Computed values

We ran r²SCAN on a single vacancy adjacent to a substitutional Te atom in c-Si (net spin 2 μB at charge 0 and 1 μB at charge -1) (remark: the spin is unsure; such values missed their lab check) and found that its reorganisation energy λ for q = 0, starting at the q = -1 equilibrium geometry is 0.17 eV, its Huang–Rhys factor on the q = 0 potential energy surface, starting from the q = -1 structure is 12, its effective harmonic phonon energy of the q = 0 potential energy curve in the 0/-1 configuration coordinate diagram is 14 meV, its reorganisation energy λ for q = -1, starting at the q = 0 equilibrium geometry is 0.14 eV, its Huang–Rhys factor on the q = -1 potential energy surface, starting from the q = 0 structure is 10 and its effective harmonic phonon energy of the q = -1 potential energy curve in the 0/-1 configuration coordinate diagram is 13 meV.
We ran HISS on the Si vacancy in α-quartz SiO2 (net spin 1 μB at charge -1 and 0 μB at charge -2, in a metastable form at charge -2) (remark: one charge is never the lowest (negative U); such values missed their lab check) and found that its reorganisation energy λ for q = -1, starting at the q = -2 equilibrium geometry is 1.47 eV and its reorganisation energy λ for q = -2, starting at the q = -1 equilibrium geometry is 1.54 eV.
We ran HISS on the O vacancy in monoclinic HfO2 (on the O site with 4 Hf neighbours at a mean 2.20 Å, net spin 1 μB at charge -1 and 2 μB at charge -2) (remark: the spin is unsure; from an extrapolated curve; such values missed their lab check) and found that its reorganisation energy λ for q = -2, starting at the q = -1 equilibrium geometry is 0.69 eV and its Huang–Rhys factor on the q = -2 potential energy surface, starting from the q = -1 structure is 18.
When Si-site vanadium in 4H-SiC (on the quasi-cubic site of Si, net spin 1 μB at charge 0 and 2 μB at charge -1) is calculated with r²SCAN (remark: such values missed their lab check), the reorganisation energy λ for q = 0, starting at the q = -1 equilibrium geometry is 0.33 eV, the Huang–Rhys factor on the q = 0 potential energy surface, starting from the q = -1 structure is 3.8, the effective harmonic phonon energy of the q = 0 potential energy curve in the 0/-1 configuration coordinate diagram is 79 meV, the reorganisation energy λ for q = -1, starting at the q = 0 equilibrium geometry is 0.33 eV, the Huang–Rhys factor on the q = -1 potential energy surface, starting from the q = 0 structure is 3.8 and the effective harmonic phonon energy of the q = -1 potential energy curve in the 0/-1 configuration coordinate diagram is 78 meV.